With PBE0-D3(BJ)//ωB97X-D3(BJ), we obtain for gaseous SOF (name: fluorooxosulfur) (remark: not checked against measurements) an ionisation energy (vertical) of 10.22 eV, an AIE of 9.97 eV, an electron affinity at the fixed neutral geometry of 0.90 eV and a vertical detachment energy (VDE) of the anion of 1.51 eV. Calculations on the decomposition of surface-bound SiClCH3 to surface-bound CH3 and SiCl on silicon-terminated tetragonal MoSi2(112) with harmonic transition-state theory on optB88-vdW//rev-vdW-DF2 (remark: the same calculation in rev-vdW-DF2 missed its lab check on barriers; the surface itself rearranges) yield a log10 of the backward rate constant in site⁻¹ s⁻¹ at 300 °C and unit coverages of 0.3. Calculations on a cell of 16 MgO formula units in the NaCl structure with 1 Be substituting for Mg (epitaxial (001) film at 0% misfit strain, R3m symmetry, apc ≤ bpc, single-domain state at 0 K, strain held fixed) with r2SCAN+rVV10 with PBEsol's Born charges and ε∞ (remark: not checked against measurements; r2SCAN+rVV10 misses the rise in permittivity seen in real (Be,Mg)O films) yield a relative permittivity normal to the film between −1 and +1 MV/cm of 9.80, an out-of-plane polarization change ΔP⊥ under an applied field of 1 MV/cm of 0.78 μC/cm2 and a dielectric energy storage density under a field of 1 MV/cm perpendicular to the film of 0.39 J/cm³. With PBEsol ΔSCF on r2SCAN+rVV10 geometries, we obtain for an O atom (in C3H9OSi; bonded to Si, and to 2 Al and Ru of the surface) of reacted SiMe3(OMe) (split into C3H9OSi (on Al and Ru) and CH3 (on Al and Ru)) on bare RuAl(110) (coverage 1.00 per nm²) (remark: not checked against measurements; other products may be lower) a core-level O 1s binding-energy shift (relative to O bonded to C and Si in gaseous SiMe3(OMe), after adding the adsorbate-free surface's work function) of -1.43 eV. Calculations on N_O in a-InGaZnO4 (cooling rate 3 K/ps) (O position with an original first shell of Ga at 1.87 Å, Zn at 2.06 Å and In at 2.12 Å, EC − EF = 0, w.r.t. ½N2 and ½O2) with r2SCAN (remark: a learned potential made the glass; not checked against measurements, and a related check on crystals missed; a single hole may be bound too weakly; one site in one model) yield an E_f (q = 0) of 4.43 eV. Calculations on an O atom (of a hydroxyl; neighbours Zn at 2.02 Å (which has 4 O), Zn at 2.05 Å (5 O); H at 0.971 Å; 0.97 Å from the defect) at an O vacancy holding two H (charge +2; as one H on metal and a hydroxyl; the missing O was bonded to 1 Ga and 3 Zn; nearest metals Ga at 1.9 Å, Zn at 1.9 Å, Zn at 2.1 Å, Zn at 2.8 Å and Zn at 3.3 Å) in Ga-Zn-O in the amorphous phase (Ga:Zn at. ratio 1:2) with LAK ΔSCF on r2SCAN geometries (remark: a learned potential made the glass; without the cell's charged background, about 0.2 eV higher per unit of positive charge) yield an O 1s core-level binding energy shift relative to the O average in the defect-free film of 0.94 eV. Calculations on interstitial carbon in 4H-silicon carbide (4H polytype, charge -2, on the C site with 4 Si at 1.89 Å, atom: Si with 5 C at 1.84 to 1.97 Å, 2.0 Å from the defect) with r2SCAN yield a ground-state partial charge on silicon from Bader analysis of 2.79 e and a Si Bader charge variation ΔQ with respect to the perfect lattice of 0.06 e. With harmonic transition-state theory on optB88-vdW//rev-vdW-DF2, we obtain for CH3C(O)CHC(O)O(a) → CH3C(CH)O(a) + CO2(a) on the copper (111) surface (remark: the same calculation in rev-vdW-DF2 missed its lab check on barriers) a log10 of the forward rate constant in s⁻¹ at 200 °C of 5.8, a log10 of the forward rate constant in s⁻¹ at 300 °C of 7.2, a log10 of the forward rate constant in s⁻¹ at 400 °C of 8.2 and a log10 of the backward rate constant in site⁻¹ s⁻¹ at 300 °C and unit coverages of 5.7. Calculations on Ta(N(CH3)2)2 adsorbed on N-terminated ε-TaN(10-11) with optB88-vdW//rev-vdW-DF2 (remark: the same calculation in rev-vdW-DF2 missed its lab check) yield an energy of formation from Ta(s), CH4(g), NH3(g) and H2(g) of 0.91 eV. Calculations on a CuInP2S6-type monolayer of CuInP2Se6 in its polar form (the polar form is taken with its dipole pointing up, doped by two symmetric gates, carriers at 300 K, atoms held fixed) with r2SCAN+rVV10 (remark: not checked against measurements; rough if the carriers fill a light pocket) yield a Fermi energy minus valence-band-edge energy at a sheet hole density of 10×10¹³ cm⁻² of -100 meV, a Fermi energy minus valence-band-edge energy at a sheet hole density of 3×10¹³ cm⁻² of -39 meV, a Fermi energy minus valence-band-edge energy at a sheet hole density of 1×10¹³ cm⁻² of 0 meV, an EF relative to the CBM (ns = 1×10¹³ cm⁻²) of 120 meV and an EF relative to the CBM (ns = 3×10¹³ cm⁻²) of 318 meV. With B2GP-PLYP-D3(BJ)//ωB97X-D3(BJ), we obtain for dissociative electron capture by La(NH2) in the gas phase to form La⁻ and NH2 (remark: not checked against measurements; an atom's spin-orbit lowering may be too small) a thermochemical threshold at 0 K of 3.80 eV. Calculations on the reaction Ru(EtCp)2 → C14H17Ru* + H* (by C-H scission; Ru(EtCp)2 = bis(ethylcyclopentadienyl)ruthenium) at a full inhibitor layer of C6H6 (bound by C6H6 → C6H6*; 2.5 per nm²), less one molecule per cell, on bare Ru(0001) (1.57 nm² cell) with r2SCAN+rVV10 (remark: not checked against measurements; the inhibitors move aside, over an unknown barrier) yield a transition-state level, with the zero of energy at the separated reactants of 0.13 eV, an energy barrier with respect to the adsorbed state of 1.09 eV, an ETS(inhibited) − ETS(uninhibited), each at its best site of 2.43 eV and a reaction energy before product desorption, relative to the separated reactants of -1.40 eV.